First-principles data

formula, system, theory, remark, result
SiBr3I adsorbed on Mo/Si-terminated tetragonal MoSi2(110), -, rev-vdW-DF2, -, "d_min(Si_ads-Si_surf) 2.55 angstrom; shortest Br-Mo distance (adsorbate Br, surface Mo) 2.66 angstrom; shortest I-Mo distance (adsorbate I, surface Mo) 2.83 angstrom; r_max(Br–Si), adsorbate-internal bonds 2.54 angstrom; Si–I bond length in the adsorbate 2.75 angstrom"
"SiHCl3 adsorbed on bare NiSi(010), in the setting Pnma, whose b is the shortest axis", "coverage 0.89 per nm², intact", r2SCAN+rVV10, "the thin slab distorts; the surface is metastable, as it has a lower form; at best metastable, as a reacted form is lower in r2SCAN+rVV10", shortest bond from adsorbed Si to substrate Si 2.38 angstrom; shortest adsorbate–surface Cl–Ni distance 2.28 angstrom; largest change in Si-Cl bond length on adsorption 0.306 angstrom; largest change in Si-H bond length on adsorption 0.193 angstrom
"SiCl₂/C54-TiSi₂(001), clean surface", "coverage 0.64 per nm², intact", optB88-vdW, "the thin slab distorts; the surface is metastable, as it has a lower form; at best metastable, as a reacted form is lower in r2SCAN+rVV10", shortest bond from adsorbed Si to substrate Si 2.25 angstrom
SiN(CH3)2 adsorbed on Si-terminated ZrSi2(021) (axes c < a < b), -, rev-vdW-DF2, -, "d_min(Si_ads-Si_surf) 2.42 angstrom; shortest Si-Zr distance (adsorbate Si, surface Zr) 2.96 angstrom; C–N bond length in the adsorbate 1.45 angstrom; N–Si bond length in the adsorbate 1.72 angstrom"